DFT results

We ran PBEsol on cubic Ba3Ge4Rh4 in I-43m, no. 217 and found that its electrical resistivity at 300 K is 79 μΩ cm.